amorphous HfO2 with 6.7 OH per nm², reaction O-H* + HfCpCl3 → O-HfCl3* + CpH (HfCpCl3 = trichloro(cyclopentadienyl)hafnium) at a full inhibitor layer of (dimethylamino)trimethylsilane (bound by SiMe3(NMe2) + H* → SiC3H9* + C2H7N; 2.5 per nm²), 1.19 nm² cell, gas at 10 Pa
functional: transition-state theory on ωB97M-V//r²SCAN+rVV10
remark: not checked against measurements; one patch of a glass that a learned potential made; with estimated vibrations
log10 of the rate constant of the reaction from the adsorbed state in s⁻¹ (250 °C): -4.2

bare Ru(0001), reaction Hf(MeCp)2Me2 → Hf(MeCp)Me2* + MeCp* (Hf(MeCp)2Me2 = dimethylbis(methylcyclopentadienyl)hafnium) at a full inhibitor layer of aniline (bound by aniline → C6H6N* + ½ H2; 1.9 per nm²), less one molecule per cell,, 1.57 nm² cell, gas at 10 Pa
functional: transition-state theory on optB88-vdW//r²SCAN+rVV10
remark: not checked against measurements; from a constrained structure, not a true saddle; other bonds change too; with estimated vibrations
log10 of the rate constant of the reaction from the adsorbed state in s⁻¹ (250 °C): 11.8